Calculated properties

| Formula | Case | Method | Remark | Activation barrier for a jump into an adjacent vacant Ti site [eV] |
|---|---|---|---|---|
| Pd atom occupying an Ti site in amorphous Ti42Si8N50 | mean over sites | PBEsol on r²SCAN geometries | not checked against measurements; a learned potential made the glass; sites were chosen for an easy hop of the host's atom | 0.43 |
| P atom occupying an Ti site in amorphous TiB2 | mean over sites | DFT-r2SCAN | not checked against measurements; a learned potential made the glass; some hops end in hardly any well; sites were chosen for an easy hop of the host's atom | 0.59 |